* RuCoGaSi (F-43m, cubic), neutral vacancy on the cobalt sublattice, 32-atom host supercell: DFT-r2SCAN average nearest-neighbor outward relaxation at the defect site -0.093 Å, largest displacement magnitude among host-lattice atoms 0.139 Å
* Cs4Ca2Cl4IBr3 (Amm2): DFT-HSE06 (remark: doubtful) directionally averaged hole effective mass (harmonic mean) 1.939 m₀
* Cu4Al, (110) slab, ~12 Å thick ({210} of the parent cubic lattice), outermost Cu replaced by Ni: DFT-PBEsol work function 4.54 eV
* Mg2AuAg(110) surface (Fm-3m, cubic), 6.9 Å thick: TM (remark: doubtful: it includes the strain energy of another functional's geometry) surface energy σ 1.12 J/m²
* YScMn2CSi2 (Cm): r2SCAN+rVV10 computed energy band gap 0.00 eV
* BaPt3As (Cmcm, orthorhombic): MACE-MPA-0 (machine-learned potential) modulus of rigidity (Hill average) 31.67 GPa, VRH-averaged elastic modulus E 86.85 GPa, Poisson's ratio νH in the Hill approximation 0.371, aggregate compressional wave velocity VP 3.488 km s⁻¹, transverse acoustic velocity vT in polycrystalline form 1.579 km s⁻¹, elastic Debye temperature θD 192.6 K
* Ca3Ni4In4, (001) slab, roughly 8 angstroms thick, using the ordered phase's crystallographic axes, outermost indium atoms replaced by zinc: DFT-r2SCAN work function 3.93 eV
* SrRh2P2 (P3221, trigonal): DFT-HSE06 computed largest energy gap near the Fermi level 0.439 eV, computed electronic gap between occupied and empty levels 0.439 eV
* Rb2Hg2SnI4 (I4/mmm): DFT-PBEsol modulus of rigidity (Hill average) 7.21 GPa, VRH-averaged elastic modulus E 18.85 GPa, elastic stiffness coefficient c11 25.69 GPa, elastic stiffness coefficient c12 13.90 GPa, elastic stiffness coefficient c13 9.66 GPa, elastic stiffness coefficient c33 29.17 GPa
* LiC2HO2(010) surface (P-1, triclinic), 9.4 Å thick: DFT (LDA) electron affinity χ 3.50 eV
* Pd2SnP (Pnma): DFT-PBEsol D(E) averaged from about 0.4 eV below to about 0.4 eV above EF 0.291 states/eV per atom
* Ti3MoAl2(11-20) surface (P-3m1, trigonal), 8.9 Å thick: MACE-MPA-0 (machine-learned potential) surface energy σ 1.85 J/m²